amorphous InGaZnO$_{4}$ with an O vacancy, quenched at a rate of 3 K/ps, sample #5, 168 atoms by DD-PBE0 (remark: a learned potential made the glass; not checked against measurements) → depth of the thermodynamic transition level ε(+2/0) below the CBM, using the most stable site for each charge 0.16 eV